{"formula": "KZnP", "sg": "P63/mmc", "case": "gap: HSE06, wavelength: 589, thickness: 500", "xc": "r2SCAN with independent particles and HSE06's gap, at long wavelengths", "long-wavelength refractive index (IPA)": 2.60, "independent-particle birefringence Δn in the long-wavelength limit": 0.635}
{"formula": "Lu3O3SCl", "sg": "R-3m, no. 166", "case": "gap: HSE06, wavelength: 589, thickness: 500", "xc": "r2SCAN+rVV10 with independent particles and HSE06's gap, at long wavelengths", "long-wavelength refractive index (IPA)": 2.09, "independent-particle birefringence Δn in the long-wavelength limit": 0.014}
{"formula": "ilmenite NaBiO3", "sg": "R-3", "case": "gap: HSE06, wavelength: 589, thickness: 500", "xc": "r2SCAN with independent particles and HSE06's gap, at long wavelengths", "long-wavelength refractive index (IPA)": 2.01, "independent-particle birefringence Δn in the long-wavelength limit": 0.094}
{"formula": "BaCu2S2", "sg": "C2/m, no. 12", "case": "gap: HSE06, wavelength: 589, thickness: 500", "xc": "r2SCAN with independent particles and HSE06's gap, at long wavelengths", "long-wavelength refractive index (IPA)": 2.56, "independent-particle birefringence Δn in the long-wavelength limit": 0.184}
{"formula": "TlZnF3", "sg": "Pm-3m, no. 221", "case": "gap: HSE06, wavelength: 589, thickness: 500", "xc": "r2SCAN with independent particles and HSE06's gap, at long wavelengths", "long-wavelength refractive index (IPA)": 1.82, "independent-particle birefringence Δn in the long-wavelength limit": 0.000}